First-principles data

crystal, space group, functional, calculated E_g [eV]
orthorhombic AlGaAs2, Pmc2_1, GGA-PBE, 1.1